Pd2AgSn8 (C2/m) by r2SCAN => calculated VBM–CBM gap 0.00 eV
Y2ScGa6(10-10) (P6/mmm), 19.0 Å film by HSE06 => calculated VBM–CBM gap 0.00 eV
Pt2NiZn (I4/mmm), (100) surface, 9.7 Å film by PBEsol => calculated VBM–CBM gap 0.00 eV
MnPt2Cu6 (C2/m), (100) surface, 10.5 Å film by PBEsol+DMFT (remark: not the ground state) => calculated VBM–CBM gap 0.00 eV
Sc2S2BrI (Pmm2) by HSEsol => calculated VBM–CBM gap 2.74 eV
Sc4PS4 (I4/m) by HSE06 => calculated VBM–CBM gap 0.00 eV
Ni8Pd2AlGa5 (I4/mmm) by r2SCAN => calculated VBM–CBM gap 0.00 eV
Fe2Nb2O7 (C2/m), (010) surface, 8.1 Å film by HSEsol => calculated VBM–CBM gap 2.72 eV
TiTa2W8(100) (C2/m), 15.6 Å film by HSE06 => calculated VBM–CBM gap 0.00 eV
mercury difluoride (HgF2) (Fm-3m), (110) face, 21.5 Å film by r2SCAN+SOC => calculated VBM–CBM gap 1.21 eV
MnAu4Ag(101) (P4/mmm), 12.5 Å film by BEEF-vdW (remark: not the ground state) => calculated VBM–CBM gap 0.00 eV
Hf2TiN(010) (Immm), 10.2 Å film by HSE12s => calculated VBM–CBM gap 0.00 eV
mercury(II) sulfide (HgS) (Pmmn) by HSE06 => calculated VBM–CBM gap 0.76 eV; vs lab value: HgS (α (trigonal)): band gap 2.0 eV
Bi4SeTe5 (Imm2) by OFR2 => calculated VBM–CBM gap 0.00 eV
RuSbAs(010) (P2_1/c), 6.4 Å film by HSEsol => calculated VBM–CBM gap 0.59 eV
La2Ru3Ni (R-3m) by LAK => calculated VBM–CBM gap 0.00 eV
Ba3LaO4 (C2/m) by r2SCAN+D3(BJ)-ATM => calculated VBM–CBM gap 0.00 eV
Nb2CSe2 (R-3m), atomically thin sheet, 2 layers by r2SCAN+rVV10 => calculated VBM–CBM gap 0.00 eV
Ta2WMo(110) (P4/mmm), 9.1 Å film by HSE06 => calculated VBM–CBM gap 0.00 eV
Mg2Si3O8 (C2/m) by HISS => calculated VBM–CBM gap 8.62 eV
NaRuO3 (C2/m) by HSE06 => calculated VBM–CBM gap 0.00 eV
Cu4GaTe5 (R3m), (11-20) surface, 4.2 Å film by PBEsol => calculated VBM–CBM gap 0.00 eV
Hf2TaAu(110) (P4/mmm), 4.7 Å film by HSE06 => calculated VBM–CBM gap 0.00 eV
Ag2Zn2Sn(100) (P4/mbm), 11.8 Å film by HSE12s => calculated VBM–CBM gap 0.00 eV